Relaxed structures from a DFT study of interstitial H near the interface of amorphous Al2O3 on bixbyite In2O3(001)

They can include metastable forms and reference structures, such as a clean host or a free molecule. Learned potentials proposed many of the starting structures, and made any amorphous part.

A periodic cell (Al44HIn48O138, charge -1), relaxed in r2SCAN:
231
Lattice="10.1571 0 0 0 10.1571 0 0 0 26.5713" pbc="T T T"
O 6.539 3.988 0.188
O 2.026 4.474 0.154
O 3.878 9.423 0.31
In 0.166 5.189 0.586
In 2.66 7.75 0.938
In 7.933 2.694 1.131
In 7.562 7.729 1.142
In 0.191 9.811 1.09
In 2.653 2.761 1.237
In 5.277 5.388 1.189
In 5.269 0.556 1.255
O 1.182 6.396 2.045
O 9.306 1.265 2.114
O 6.285 9.082 2.124
O 4.148 3.988 2.217
O 8.85 4.441 2.297
O 3.985 6.754 2.283
O 9.056 8.636 2.434
O 1.707 9.123 2.391
O 3.641 1.303 2.534
O 6.749 6.285 2.485
O 6.529 1.744 2.603
H 9.777 4.264 2.59
O 1.261 3.592 2.679
In 7.791 0.085 3.347
In 2.619 5.194 3.294
In 0.467 7.701 3.628
In 5.495 7.703 3.661
In 10.086 2.445 3.807
In 4.913 2.655 3.761
In 2.705 0.07 3.996
In 7.767 5.229 4.066
O 6.469 3.648 4.803
O 1.71 6.305 4.843
O 9.096 6.771 4.795
O 3.998 8.662 4.759
O 6.777 9.134 4.85
O 8.771 1.149 4.915
O 1.437 1.585 4.901
O 3.653 4.096 4.904
O 9.229 3.955 5.135
O 6.31 6.406 5.234
O 1.244 9.034 5.196
O 4.142 1.292 5.266
In 7.79 2.649 6.228
In 5.223 4.864 6.243
In 0.16 5.518 6.207
In 2.669 7.721 6.219
In 7.756 7.739 6.226
In 5.239 9.924 6.225
In 0.198 0.392 6.298
In 2.736 2.652 6.266
O 6.35 1.327 7.195
O 1.27 3.994 7.2
O 4.104 6.402 7.206
O 9.188 9.055 7.216
O 8.746 6.298 7.542
O 3.643 9.168 7.549
O 1.739 1.242 7.616
O 9.133 1.688 7.648
O 6.816 4.087 7.55
O 1.342 6.763 7.645
O 6.422 8.715 7.638
O 4.039 3.635 7.695
In 7.761 0.133 8.421
In 2.688 5.212 8.446
In 0.504 2.672 8.777
In 5.591 2.675 8.787
In 9.966 7.734 8.775
In 4.868 7.762 8.757
In 2.7 0.135 9.128
In 7.775 5.218 9.092
O 6.428 6.805 9.849
O 9.129 3.646 9.887
O 1.337 8.731 9.903
O 6.811 1.259 9.965
O 4.029 1.721 9.957
O 1.721 4.108 10.005
O 3.642 6.356 9.986
O 8.733 9.191 9.961
O 6.377 4.046 10.322
O 9.197 6.415 10.348
O 4.106 9.13 10.337
O 1.265 1.346 10.382
In 5.209 0.521 11.331
In 7.804 2.701 11.288
In 0.154 4.871 11.312
In 5.264 5.6 11.288
In 2.688 7.804 11.306
In 7.734 7.779 11.286
In 0.123 9.981 11.306
In 2.684 2.672 11.359
O 4.145 4.037 12.198
O 6.288 9.125 12.252
O 9.203 1.369 12.402
O 1.24 6.423 12.363
O 6.439 1.812 12.647
O 6.81 6.365 12.632
O 8.774 4.118 12.672
O 4.035 6.883 12.71
O 9.097 8.758 12.669
O 1.685 9.183 12.677
O 1.389 3.652 12.799
O 3.63 1.319 12.879
In 7.692 0.137 13.422
In 2.749 5.28 13.401
In 4.942 2.775 13.834
In 0.409 7.74 13.811
In 10 2.745 13.936
In 5.512 7.776 13.933
In 7.898 5.331 14.169
In 2.547 0.086 14.272
O 3.938 4.366 14.857
O 8.941 6.992 14.928
O 6.972 8.999 14.891
O 4.145 9.091 15.035
O 1.08 1.444 15.125
O 6.738 3.609 15.072
O 8.689 1.144 15.217
O 5.794 1.308 15.205
O 6.141 6.212 15.29
O 2.115 6.313 15.26
O 9.37 4.177 15.394
O 1.109 8.931 15.458
Al 7.265 2.038 15.779
Al 7.983 8.096 15.939
Al 4.757 0.223 16.076
Al 10.134 0.203 16.108
Al 5.978 4.755 16.212
Al 3.098 5.004 16.304
O 3.348 1.238 16.362
O 1.654 3.933 16.463
Al 1.716 7.386 16.655
Al 1.899 2.137 16.77
Al 0.095 4.818 16.759
O 9.121 9.08 16.924
O 4.636 4.115 17.176
O 0.193 6.542 17.267
O 7.444 4.906 17.367
O 7.034 7.663 17.359
O 7.334 2.112 17.548
O 5.633 10.005 17.525
O 0.592 1.126 17.557
O 3.043 6.278 17.601
O 1.436 8.591 18.001
Al 9.84 8.13 18.332
Al 8.007 3.535 18.399
O 9.78 4.001 18.379
Al 7.441 6.331 18.38
O 2.401 2.824 18.544
Al 5.857 8.458 18.467
Al 4.127 3.229 18.594
Al 6.526 0.889 18.697
O 4.181 8.243 18.962
O 5.92 6.506 19.226
Al 0.716 0.721 19.284
Al 3.801 6.431 19.293
Al 2.57 8.773 19.308
O 4.996 1.838 19.382
O 8.758 6.972 19.42
Al 1.073 3.601 19.475
O 6.817 9.446 19.562
O 9.723 9.521 19.625
O 6.894 3.93 19.694
O 4.184 4.59 19.708
O 2.412 0.298 19.78
O 7.693 1.468 20.031
O 2.184 7.269 20.124
O 0.252 2.188 20.206
O 1.791 4.732 20.633
Al 5.888 5.287 20.59
Al 8.207 9.877 20.644
Al 3.917 1.016 20.765
Al 6.477 2.577 20.901
O 4.361 6.349 21.199
Al 8.486 6.839 21.229
Al 1.536 6.322 21.447
O 3.08 2.443 21.509
Al 3.61 4.234 21.481
Al 9.282 2.294 21.625
O 5.531 1.224 21.726
O 7.249 5.722 21.658
O 5.425 3.935 21.771
O 7.828 8.423 21.765
O 3.71 9.486 21.756
O 9.128 0.557 22.022
O 9.983 6.18 21.956
O 7.761 2.996 22.082
Al 3.969 7.728 22.211
O 0.197 3.389 22.577
O 2.328 7.298 22.758
O 1.467 0.929 22.904
Al 1.888 2.794 22.895
Al 6.878 4.237 23.07
O 2.796 4.465 23.06
Al 2.913 10.137 23.186
Al 6.876 8.37 23.308
Al 10.139 0.07 23.377
Al 9.928 4.971 23.358
Al 5.689 1.218 23.472
O 5.176 7.807 23.505
O 0.099 8.559 23.891
O 6.869 10.073 23.966
O 4.072 0.918 24.104
O 8.386 4.732 24.104
O 6.085 5.454 24.078
O 6.141 2.758 24.158
O 7.913 7.457 24.358
O 0.864 5.763 24.529
Al 1.732 7.635 24.503
O 2.491 9.294 24.618
O 1.726 2.963 24.666
O 9.474 1.046 24.755
Al 4.833 6.367 24.896
Al 2.478 4.734 24.982
Al 7.451 5.887 25.16
O 3.131 6.745 25.314
Al 9.396 7.865 25.337
Al 7.895 0.389 25.363
O 4.256 4.587 25.516
Al 0.468 2.185 25.594
Al 3.212 0.433 25.741
Al 5.342 3.189 25.675
O 6.046 6.739 26.247
O 0.855 7.973 26.243
O 8.588 9.19 26.293
O 4.205 1.952 26.435
O 8.755 6.411 26.41
O 6.911 1.236 26.48
O 9.606 3.244 26.507
O 1.56 1.08 26.55

A periodic cell (Al44HIn48O138, charge +1), relaxed in HSE06:
231
Lattice="10.1571 0 0 0 10.1571 0 0 0 26.5713" pbc="T T T"
O 1.552 1.088 0.001
O 9.583 3.177 0.011
O 1.994 4.497 0.177
O 6.482 3.924 0.255
O 3.848 9.43 0.35
In 0.152 4.995 0.9
In 2.642 7.747 0.932
In 7.876 2.575 1.095
In 7.559 7.742 1.127
In 0.194 9.804 1.087
In 2.674 2.776 1.202
In 5.216 5.388 1.153
In 5.241 0.535 1.268
H 7.906 4.969 1.824
O 9.291 1.258 2.143
O 1.174 6.409 2.116
O 6.279 9.064 2.143
O 4.12 4.014 2.246
O 8.57 4.406 2.26
O 3.972 6.763 2.293
O 1.687 9.137 2.423
O 3.624 1.325 2.55
O 6.743 6.272 2.482
O 9.042 8.653 2.467
O 6.487 1.699 2.632
O 1.247 3.627 2.612
In 2.601 5.209 3.307
In 7.792 0.091 3.356
In 0.46 7.733 3.645
In 5.481 7.723 3.649
In 10.051 2.561 3.744
In 4.887 2.666 3.757
In 2.672 0.108 3.998
In 7.728 5.26 4.15
O 6.428 3.667 4.819
O 9.08 6.8 4.812
O 3.989 8.69 4.75
O 8.757 1.23 4.884
O 1.386 1.651 4.864
O 3.629 4.112 4.909
O 1.701 6.335 4.862
O 6.766 9.156 4.857
O 9.2 4.004 5.134
O 6.277 6.437 5.243
O 1.239 9.081 5.209
O 4.105 1.311 5.272
In 7.766 2.669 6.224
In 0.149 5.562 6.217
In 2.659 7.755 6.221
In 7.74 7.78 6.236
In 5.219 9.947 6.22
In 0.167 0.455 6.265
In 2.701 2.677 6.258
In 5.189 4.879 6.253
O 6.338 1.349 7.177
O 1.25 4.028 7.19
O 4.08 6.424 7.199
O 9.173 9.102 7.191
O 6.801 4.115 7.536
O 8.726 6.335 7.534
O 3.632 9.19 7.539
O 1.716 1.269 7.596
O 9.119 1.723 7.628
O 1.321 6.796 7.636
O 6.4 8.747 7.629
O 4.021 3.656 7.682
In 7.748 0.164 8.416
In 2.67 5.241 8.445
In 0.491 2.699 8.776
In 5.577 2.701 8.786
In 4.852 7.788 8.761
In 9.95 7.773 8.772
In 2.681 0.162 9.12
In 7.764 5.244 9.093
O 6.415 6.827 9.831
O 6.796 1.296 9.934
O 4.016 1.737 9.932
O 9.115 3.671 9.871
O 1.329 8.758 9.883
O 8.727 9.212 9.93
O 1.702 4.129 9.977
O 3.63 6.389 9.963
O 6.367 4.074 10.294
O 9.191 6.434 10.319
O 4.087 9.159 10.314
O 1.255 1.368 10.354
In 5.194 0.545 11.328
In 7.79 2.729 11.286
In 0.143 4.894 11.311
In 5.254 5.621 11.287
In 2.682 7.831 11.307
In 7.725 7.801 11.28
In 0.119 10.007 11.304
In 2.68 2.695 11.35
O 4.131 4.06 12.17
O 6.294 9.157 12.217
O 9.182 1.389 12.373
O 1.239 6.445 12.351
O 6.419 1.833 12.615
O 8.765 4.138 12.648
O 6.806 6.38 12.603
O 9.098 8.782 12.629
O 4.034 6.894 12.683
O 1.684 9.212 12.651
O 3.623 1.337 12.844
O 1.367 3.672 12.755
In 7.68 0.156 13.417
In 2.741 5.293 13.399
In 4.932 2.773 13.837
In 0.4 7.77 13.795
In 9.997 2.756 13.927
In 5.515 7.771 13.928
In 7.891 5.335 14.163
In 2.551 0.097 14.274
O 3.895 4.324 14.826
O 8.936 7.002 14.877
O 6.985 8.983 14.854
O 4.169 9.107 14.98
O 1.069 1.448 15.091
O 6.738 3.607 15.066
O 8.684 1.151 15.19
O 5.809 1.305 15.178
O 6.137 6.186 15.258
O 2.141 6.306 15.252
O 9.375 4.187 15.362
O 1.111 8.94 15.419
Al 7.268 2.04 15.781
Al 7.996 8.096 15.922
Al 4.774 0.218 16.055
Al 10.146 0.203 16.091
Al 6.007 4.752 16.227
O 3.342 1.219 16.285
Al 3.101 4.982 16.297
O 1.649 3.92 16.45
Al 1.721 7.341 16.665
Al 1.913 2.133 16.756
Al 0.09 4.8 16.753
O 9.133 9.078 16.898
O 4.642 4.111 17.156
O 0.18 6.529 17.236
O 7.043 7.654 17.338
O 7.459 4.901 17.371
O 0.62 1.112 17.538
O 7.338 2.114 17.548
O 5.637 10.009 17.516
O 3.035 6.249 17.601
O 1.443 8.568 17.982
Al 9.844 8.137 18.317
Al 8.018 3.527 18.413
O 9.792 3.989 18.373
Al 7.459 6.333 18.375
O 2.422 2.821 18.527
Al 5.872 8.455 18.46
Al 4.146 3.239 18.597
Al 6.53 0.89 18.702
O 4.193 8.226 18.935
O 5.95 6.511 19.233
Al 0.733 0.718 19.274
Al 3.804 6.424 19.295
Al 2.584 8.763 19.285
O 5.003 1.84 19.385
O 8.774 6.975 19.41
Al 1.095 3.595 19.472
O 6.832 9.446 19.553
O 9.733 9.525 19.606
O 6.914 3.933 19.708
O 4.208 4.591 19.713
O 2.427 0.282 19.777
O 7.702 1.467 20.038
O 2.207 7.266 20.115
O 0.268 2.184 20.2
O 1.819 4.725 20.636
Al 5.902 5.292 20.598
Al 8.224 9.874 20.638
Al 3.928 1.022 20.77
Al 6.491 2.58 20.913
O 4.377 6.352 21.196
Al 8.504 6.831 21.215
Al 1.561 6.323 21.436
O 3.086 2.438 21.531
Al 3.622 4.229 21.492
Al 9.3 2.288 21.625
O 5.539 1.232 21.736
O 7.261 5.727 21.684
O 5.442 3.943 21.787
O 7.854 8.412 21.773
O 3.734 9.495 21.776
O 10.005 6.184 21.938
O 9.156 0.548 22.026
O 7.777 2.987 22.097
Al 3.994 7.732 22.205
O 0.209 3.398 22.571
O 2.357 7.303 22.749
Al 1.891 2.806 22.914
O 1.476 0.94 22.956
Al 6.909 4.243 23.072
O 2.812 4.459 23.085
Al 2.931 10.151 23.193
Al 9.958 4.991 23.347
Al 6.914 8.332 23.316
Al 10.149 0.058 23.394
Al 5.704 1.206 23.478
O 5.208 7.761 23.51
O 0.121 8.553 23.939
O 6.873 10.037 23.97
O 4.089 0.918 24.132
O 8.425 4.732 24.114
O 6.157 2.736 24.189
O 6.115 5.409 24.15
O 7.945 7.446 24.415
O 0.886 5.832 24.502
Al 1.758 7.636 24.477
O 2.516 9.29 24.621
O 1.685 3.001 24.69
O 9.465 1.016 24.787
Al 4.855 6.381 24.893
Al 2.438 4.77 25.001
Al 7.503 5.87 25.184
O 3.151 6.772 25.349
Al 7.899 0.318 25.363
Al 9.455 7.803 25.386
Al 0.447 2.178 25.601
O 4.234 4.61 25.569
Al 3.208 0.422 25.743
Al 5.314 3.206 25.657
O 6.064 6.73 26.283
O 0.881 8.039 26.311
O 8.613 9.147 26.329
O 6.903 1.111 26.514
O 4.202 1.951 26.453
O 8.792 6.349 26.499

A periodic cell (Al44HIn48O138, charge -1), relaxed in HSE06:
231
Lattice="10.1571 0 0 0 10.1571 0 0 0 26.5713" pbc="T T T"
O 6.527 4.068 0.025
O 1.897 4.462 0.214
O 3.881 9.503 0.341
In 2.725 7.77 0.96
In 7.858 2.743 1.135
In 0.086 4.972 1.077
In 7.615 7.841 1.11
In 0.24 9.85 1.083
In 5.293 0.612 1.237
In 2.676 2.783 1.23
In 5.534 5.37 1.449
O 9.331 1.265 2.094
O 1.231 6.451 2.121
O 6.323 9.172 2.118
O 4.062 4.06 2.163
O 4.066 6.802 2.356
O 1.75 9.175 2.411
O 3.685 1.362 2.542
O 8.82 4.153 2.472
O 9.114 8.711 2.463
O 6.523 1.739 2.623
O 6.927 6.57 2.572
O 1.371 3.635 2.689
H 6.372 4.241 2.731
In 7.84 0.148 3.318
In 2.661 5.257 3.297
In 0.48 7.758 3.638
In 9.989 2.683 3.685
In 4.957 2.774 3.704
In 5.547 7.811 3.661
In 2.696 0.174 3.985
In 7.715 5.167 4.011
O 1.364 1.701 4.84
O 9.11 6.789 4.794
O 4.023 8.743 4.77
O 8.769 1.266 4.879
O 3.675 4.162 4.902
O 1.732 6.362 4.87
O 6.809 9.205 4.86
O 6.423 3.601 4.992
O 6.315 6.418 5.237
O 1.269 9.111 5.198
O 4.125 1.357 5.257
O 9.184 4.028 5.254
In 0.171 0.486 6.213
In 2.713 2.711 6.201
In 0.148 5.58 6.191
In 2.682 7.774 6.197
In 7.761 7.758 6.183
In 5.239 9.985 6.198
In 7.801 2.679 6.27
In 5.233 4.889 6.265
O 6.348 1.34 7.226
O 1.273 4.049 7.194
O 4.097 6.436 7.205
O 9.189 9.113 7.172
O 3.65 9.202 7.544
O 1.732 1.287 7.583
O 6.81 4.114 7.623
O 8.739 6.358 7.559
O 1.341 6.813 7.634
O 6.416 8.735 7.613
O 9.134 1.706 7.659
O 4.027 3.662 7.689
In 7.755 0.145 8.4
In 2.679 5.244 8.419
In 4.868 7.791 8.737
In 9.954 7.777 8.741
In 0.514 2.703 8.75
In 5.582 2.703 8.787
In 2.686 0.162 9.095
In 7.78 5.247 9.104
O 6.412 6.823 9.842
O 4.026 1.727 9.94
O 9.131 3.655 9.877
O 1.329 8.755 9.885
O 8.729 9.201 9.931
O 6.804 1.274 9.957
O 1.718 4.127 9.979
O 3.634 6.383 9.962
O 6.377 4.062 10.336
O 9.198 6.432 10.334
O 4.089 9.151 10.315
O 1.261 1.358 10.354
In 5.203 0.529 11.32
In 2.683 2.681 11.338
In 7.787 2.707 11.281
In 0.144 4.873 11.295
In 5.246 5.606 11.274
In 2.685 7.818 11.29
In 7.728 7.789 11.269
In 0.122 9.993 11.29
O 4.132 4.038 12.17
O 6.292 9.135 12.226
O 1.236 6.423 12.346
O 9.18 1.364 12.377
O 6.423 1.805 12.644
O 8.757 4.117 12.637
O 6.798 6.37 12.601
O 9.096 8.77 12.627
O 1.357 3.645 12.745
O 4.026 6.873 12.681
O 1.679 9.183 12.656
O 3.619 1.304 12.845
In 7.678 0.123 13.423
In 2.736 5.268 13.378
In 0.389 7.743 13.783
In 4.915 2.727 13.851
In 9.992 2.726 13.907
In 5.52 7.743 13.918
In 7.865 5.305 14.141
In 2.561 0.053 14.274
O 3.815 4.241 14.809
O 8.912 6.978 14.851
O 6.984 8.951 14.873
O 4.165 9.042 14.978
O 1.05 1.396 15.068
O 6.708 3.564 15.084
O 8.667 1.115 15.2
O 5.785 1.243 15.214
O 6.11 6.138 15.243
O 2.131 6.269 15.245
O 9.331 4.152 15.322
O 1.097 8.889 15.43
Al 7.242 1.993 15.784
Al 7.995 8.058 15.942
Al 4.769 0.125 16.086
Al 10.132 0.16 16.083
O 3.325 1.14 16.249
Al 6.016 4.734 16.248
Al 3.041 4.916 16.278
O 1.587 3.851 16.404
Al 1.907 2.073 16.717
Al 0.04 4.757 16.71
Al 1.655 7.28 16.665
O 9.134 9.047 16.913
O 4.62 4.088 17.118
O 0.093 6.486 17.184
O 7.45 4.87 17.388
O 7.059 7.597 17.355
O 0.628 1.058 17.521
O 7.292 2.049 17.552
O 2.831 6.105 17.631
O 5.564 9.883 17.583
O 1.451 8.479 18.023
O 9.747 3.92 18.3
Al 7.982 3.464 18.405
Al 7.585 6.314 18.399
Al 9.852 8.131 18.359
O 2.441 2.765 18.453
Al 4.159 3.194 18.558
Al 5.842 8.283 18.578
Al 6.497 0.804 18.718
O 4.128 7.978 18.966
Al 0.751 0.694 19.264
Al 1.084 3.581 19.336
O 4.995 1.801 19.368
Al 3.315 6.196 19.398
O 6.202 6.586 19.392
O 8.892 6.95 19.444
Al 2.593 8.701 19.353
O 6.809 9.397 19.595
O 9.728 9.531 19.599
O 6.917 3.898 19.71
O 4.272 4.558 19.653
O 2.448 0.255 19.753
O 7.703 1.436 20.037
O 0.291 2.184 20.148
O 1.859 4.895 20.204
O 2.097 7.323 20.308
Al 5.933 5.313 20.591
Al 8.226 9.824 20.661
Al 3.926 1.007 20.773
Al 6.483 2.567 20.916
O 4.278 6.256 21.211
Al 8.56 6.782 21.256
Al 3.695 4.239 21.416
Al 9.252 2.26 21.549
O 3.095 2.478 21.489
Al 1.66 6.162 21.646
O 5.529 1.224 21.725
O 7.303 5.671 21.718
O 5.445 3.945 21.776
O 7.892 8.366 21.804
O 3.733 9.492 21.764
O 9.172 0.532 22.005
O 10.047 6.115 21.99
O 7.754 2.95 22.095
Al 3.994 7.71 22.21
O 0.135 3.393 22.466
O 2.468 4.671 22.642
Al 1.809 2.852 22.782
O 1.492 0.966 22.91
O 2.403 7.35 22.872
Al 6.938 4.246 23.089
Al 2.933 10.15 23.195
Al 0.009 0.08 23.398
Al 9.952 4.953 23.393
Al 6.943 8.293 23.366
Al 5.731 1.19 23.474
O 5.225 7.752 23.488
O 0.109 8.576 23.951
O 6.91 10.036 23.981
O 4.109 0.921 24.107
O 6.152 2.741 24.137
O 8.428 4.684 24.158
O 6.121 5.406 24.167
O 0.868 5.87 24.534
O 7.937 7.378 24.465
O 1.632 3.146 24.553
Al 1.764 7.713 24.563
O 2.49 9.37 24.654
O 9.502 1.073 24.76
Al 4.828 6.326 24.953
Al 2.304 4.849 25.131
O 4.073 4.578 25.216
Al 7.47 5.769 25.31
Al 7.938 0.389 25.374
Al 9.451 7.781 25.399
Al 5.265 3.309 25.547
O 3.141 6.829 25.48
Al 0.463 2.276 25.574
Al 3.238 0.493 25.743
O 6.016 6.685 26.345
O 0.891 8.083 26.322
O 8.633 9.182 26.297
O 4.229 2.033 26.412
O 1.595 1.19 26.517
O 6.961 1.207 26.516
O 9.565 3.232 26.544
O 8.805 6.36 26.547

A periodic cell (Al44HIn48O138, charge -1), relaxed in HSE06:
231
Lattice="10.1571 0 0 0 10.1571 0 0 0 26.5713" pbc="T T T"
O 9.578 3.216 0.01
O 6.372 3.967 0.197
O 1.94 4.397 0.301
O 3.843 9.495 0.364
In 2.664 7.783 0.951
In 7.83 2.706 1.119
In 0.099 4.944 1.134
In 5.282 0.582 1.245
In 7.655 7.789 1.175
In 0.298 9.995 1.156
In 5.349 5.429 1.303
In 2.582 2.679 1.398
O 9.171 1.274 2.105
O 1.205 6.474 2.111
O 6.318 9.104 2.133
H 1.385 1.435 2.172
O 4.146 4.038 2.265
O 4.021 6.809 2.349
O 1.752 9.117 2.445
O 8.705 4.154 2.477
O 6.8 6.369 2.538
O 9.102 8.72 2.49
O 3.806 1.3 2.631
O 6.498 1.764 2.638
O 1.3 3.832 2.806
In 7.796 0.157 3.335
In 2.676 5.304 3.339
In 0.486 7.778 3.64
In 9.987 2.664 3.655
In 5.514 7.795 3.67
In 4.935 2.705 3.784
In 2.639 0.202 3.974
In 7.8 5.242 4.063
O 6.447 3.712 4.85
O 9.109 6.833 4.808
O 4.007 8.76 4.776
O 8.751 1.291 4.886
O 1.349 1.744 4.879
O 3.672 4.182 4.946
O 1.73 6.407 4.895
O 6.783 9.218 4.867
O 6.322 6.468 5.245
O 1.248 9.15 5.218
O 4.09 1.379 5.329
O 9.201 4.055 5.269
In 0.155 0.526 6.23
In 2.688 2.742 6.24
In 7.787 2.721 6.23
In 0.16 5.607 6.21
In 2.666 7.821 6.216
In 7.754 7.807 6.206
In 5.217 9.998 6.209
In 5.222 4.934 6.251
O 6.346 1.386 7.192
O 1.266 4.083 7.224
O 4.092 6.472 7.21
O 9.178 9.147 7.185
O 1.711 1.315 7.613
O 6.796 4.146 7.57
O 8.73 6.388 7.558
O 6.404 8.78 7.628
O 3.638 9.23 7.563
O 9.114 1.751 7.658
O 4.023 3.702 7.704
O 1.332 6.845 7.652
In 7.75 0.191 8.399
In 2.676 5.276 8.435
In 4.858 7.821 8.748
In 0.497 2.73 8.767
In 5.57 2.727 8.772
In 9.943 7.808 8.754
In 2.671 0.19 9.113
In 7.766 5.27 9.088
O 6.405 6.846 9.836
O 6.786 1.306 9.945
O 4.015 1.753 9.94
O 9.112 3.688 9.875
O 1.318 8.782 9.895
O 8.715 9.235 9.935
O 1.706 4.155 9.992
O 3.627 6.412 9.97
O 6.366 4.089 10.307
O 9.184 6.458 10.332
O 4.077 9.175 10.326
O 1.246 1.387 10.373
In 5.191 0.555 11.321
In 2.674 2.707 11.343
In 7.773 2.734 11.277
In 0.131 4.901 11.299
In 5.238 5.628 11.271
In 2.674 7.843 11.299
In 7.717 7.814 11.269
In 0.109 10.018 11.299
O 4.128 4.06 12.168
O 6.283 9.16 12.225
O 1.226 6.447 12.347
O 9.161 1.388 12.378
O 6.412 1.832 12.636
O 8.743 4.139 12.633
O 6.788 6.389 12.598
O 9.085 8.791 12.632
O 1.347 3.67 12.749
O 4.018 6.891 12.683
O 1.668 9.205 12.66
O 3.611 1.325 12.846
In 7.663 0.144 13.428
In 2.727 5.288 13.378
In 0.378 7.762 13.786
In 4.907 2.745 13.855
In 9.983 2.743 13.905
In 5.511 7.757 13.92
In 7.854 5.321 14.14
In 2.554 0.071 14.276
O 3.806 4.255 14.806
O 8.902 6.992 14.849
O 6.975 8.962 14.873
O 4.158 9.056 14.975
O 1.041 1.412 15.064
O 6.699 3.578 15.085
O 8.659 1.129 15.199
O 5.784 1.252 15.204
O 6.101 6.15 15.243
O 2.124 6.283 15.241
O 9.321 4.167 15.316
O 1.092 8.905 15.428
Al 7.235 2.007 15.785
Al 7.988 8.07 15.943
Al 4.767 0.137 16.082
Al 10.126 0.172 16.081
O 3.322 1.155 16.238
Al 6.01 4.747 16.254
Al 3.034 4.925 16.276
O 1.578 3.864 16.4
Al 1.901 2.084 16.712
Al 0.031 4.768 16.706
Al 1.653 7.288 16.665
O 9.129 9.057 16.909
O 4.613 4.095 17.117
O 0.088 6.497 17.18
O 7.44 4.88 17.393
O 7.059 7.603 17.358
O 0.625 1.067 17.515
O 7.281 2.062 17.551
O 2.833 6.117 17.624
O 5.563 9.894 17.577
O 1.449 8.486 18.019
O 9.735 3.925 18.288
O 2.433 2.77 18.443
Al 7.973 3.472 18.409
Al 7.585 6.322 18.406
Al 9.85 8.138 18.355
Al 4.151 3.197 18.556
Al 5.84 8.291 18.577
Al 6.49 0.816 18.717
O 4.128 7.987 18.956
Al 0.749 0.703 19.258
Al 1.073 3.59 19.321
Al 2.594 8.709 19.346
O 4.988 1.804 19.363
Al 3.304 6.195 19.397
O 6.204 6.596 19.397
O 8.897 6.955 19.448
O 6.805 9.411 19.591
O 9.724 9.54 19.586
O 2.445 0.262 19.747
O 6.919 3.91 19.722
O 4.264 4.553 19.657
O 7.699 1.452 20.035
O 0.284 2.194 20.137
O 1.833 4.925 20.157
O 2.104 7.338 20.309
Al 5.937 5.332 20.608
Al 8.228 9.832 20.651
Al 3.925 1.01 20.77
Al 6.484 2.578 20.926
O 4.286 6.264 21.201
Al 8.569 6.785 21.266
Al 3.71 4.227 21.415
Al 9.246 2.268 21.542
O 3.092 2.474 21.486
Al 1.658 6.155 21.628
O 5.523 1.24 21.73
O 7.312 5.677 21.728
O 5.451 3.953 21.79
O 7.89 8.376 21.791
O 3.729 9.503 21.76
O 9.18 0.537 21.983
O 10.053 6.121 22.007
O 7.746 2.941 22.12
Al 3.977 7.716 22.201
O 0.129 3.4 22.451
O 2.459 4.667 22.592
Al 1.806 2.873 22.784
O 1.488 0.988 22.95
O 2.401 7.319 22.864
Al 6.947 4.238 23.117
Al 2.936 0.013 23.192
Al 6.93 8.324 23.342
Al 10.147 0.108 23.4
Al 9.992 4.951 23.415
Al 5.717 1.218 23.483
O 5.223 7.743 23.472
O 0.127 8.615 23.959
O 6.88 10.048 23.971
O 4.088 0.971 24.109
O 6.14 2.757 24.185
O 8.45 4.713 24.171
O 6.151 5.426 24.17
O 7.963 7.456 24.449
O 1.584 3.217 24.547
O 0.894 5.869 24.563
Al 1.772 7.692 24.555
O 2.589 9.295 24.612
O 9.419 1.12 24.714
Al 4.828 6.325 24.914
O 4.088 4.566 25.23
Al 2.311 4.852 25.221
Al 7.513 5.885 25.24
Al 7.909 0.379 25.378
Al 9.471 7.866 25.43
Al 0.434 2.276 25.53
O 3.144 6.784 25.497
Al 5.202 3.233 25.614
Al 3.202 0.469 25.736
O 1.532 1.089 26.307
O 6.024 6.704 26.302
O 0.91 8.096 26.302
O 8.636 9.22 26.338
O 6.893 1.19 26.496
O 4.137 1.999 26.47
O 8.798 6.394 26.544
